Simulation summary

Within MACE-MPA-0 (machine-learned potential), Li2GaScO4 (space group P2/m) is found to have a Voigt–Reuss–Hill shear modulus of 71.26 GPa, an E_Hill of 177.7 GPa, a Poisson's ratio ν_H in the Hill approximation of 0.246, a polycrystalline longitudinal elastic wave velocity v_l of 7.203 km s⁻¹, a transverse wave speed c_T in a polycrystalline solid of 4.178 km s⁻¹ and an elastic-constant Debye temperature T_D of 645.3 K.
Within HSE06, CdZnSi2P4 (space group I-4) is found to have an average electron effective mass of 0.38 mₑ.
Within HISS, MgScGa2 (space group P4/mmm) is found to have a volume of 18 Å^3/atom.
Within MS1, ZrTa2W3 (space group P4/mmm) is found to have a volume of 17 Å^3/atom.
Within MS1, HgRh2NiC (space group P4/mmm) is found to have a volume of 13 Å^3/atom.
GaZn5 (space group P-3m1) was studied in vdW-DF3-opt2, where its density of states within about 0.2 eV of the Fermi energy equals 0.273 states/eV per atom.
Within PET-OMAD-S (machine-learned potential), MgLuScIn (space group F-43m) (remark: without LO-TO splitting) is found to have an ω_max(Γ) of 231 cm^-1.
BaNi2As2 (space group P-3m1) was studied in HSE06, where its bulk modulus B equals 76 GPa.
Na2InGaTe4 (space group I-4) was studied in HSE06, where its computed minimum direct band gap equals 2.199 eV.
Within PBEsol, LiO8 (space group C2) is found to have a formation energy from the elements of -0.4 eV per atom.
Ba2SrNa (space group Pmmm) was studied in LDA, where its formation energy from the elements equals 0.0 eV per atom.
Within SevenNet-l3i5 (machine-learned potential), Zr3Ir2In3 (space group P-62m) is found to have a volume of 21 Å^3/atom.
RbKMgH4 (space group I4mm) (at 10 GPa) was studied in HSE06+BSE, where its binding energy of the lowest Q = 0 exciton equals 0.506 eV and its n(589 nm) with excitonic effects equals 2.038.
Ba2Mg2P2O (space group I4/mmm) was studied in PBEsol (remark: doubtful), where its harmonic mean of the directional hole effective masses equals 0.495 mₑ.
Within HSE06, PtAg3 (space group Pm-3m) (+2% equibiaxial strain in (111)) is found to have a lowest zone-center optical phonon frequency (negative if imaginary) of 100.3 cm^-1.
Cd2MgHg2ZnS6 (space group Cm) was studied in HSE06, where its volume equals 24 Å^3/atom.